formula & space group & case & theory & remark & result \\
\hline
In3NiPt2La3 & P31m & neutral In self-interstitial, simulation box of 27 atoms & DFT (r2SCAN) & - & largest shift of a host atom 1.131 Å \\
MgVO3 & Cmcm & (010) surface, 10.1 Å film & HSE12s & - & net moment 0.20 μB per atom \\
ZnCoY2 & Fm-3m & substitutional Ni on the Co site, 1 of 8 replaced & DFT (r2SCAN) & - & lattice constant a 6.882 Å; mean distance from the doped site to its 8 nearest neighbours 2.997 Å; change in volume per atom 0.312 % \\
AuNbZr2 & P4/mmm & neutral Au on the Nb site, simulation box of 32 atoms & hybrid DFT (HSE06) & - & density of states within about 0.4 eV of the Fermi level 0.825 states/eV per atom \\
Al6Pt2TaTi3 & Imm2 & neutral Ti on the Al site (site 4 of 6), simulation box of 24 atoms & DFT (r2SCAN) & - & mean outward shift of the defect site's first shell of neighbours -0.004 Å; largest shift of a host atom 0.068 Å \\
Zn2RuTi3 & P4/mmm & - & DFT (PBEsol) & - & elastic constant C33 180.3 GPa; elastic constant C44 88.65 GPa; Poisson's ratio (Hill average) 0.297; longitudinal speed of sound in a polycrystal 5.943 km/s; transverse speed of sound in a polycrystal 3.192 km/s; elastic Debye temperature 433.8 K \\
CdPb2S3 & Imm2 & - & DFT (PBEsol) & - & elastic Debye temperature 194.9 K \\
FeSi (iron monosilicide) & Pm-3m & substitutional Ni on the Fe site, 1 of 16 replaced & PET-OMat-S (machine-learned potential) & - & substitution energy 0.81 eV \\
Ag7Au4Sb & C2/m & - & DFT (PBEsol) & - & bulk modulus 127 GPa \\
InAg5 & R3m & substitutional Zn on the In site, 1 of 4 replaced & r²SCAN+rVV10+SOC & doubtful & density of states within about 0.4 eV of the Fermi level 0.265 states/eV per atom \\
Sn2Te5 & C2/m & (100) slab, d_slab = 17.5 Å & SCAN & - & calculated band gap 0.86 eV \\
GaCrAg2F8 & Cmmm & (010) slab, d_slab = 3.8 Å & DFT (LDA) & - & largest spin moment on one atom 2.980 μB \\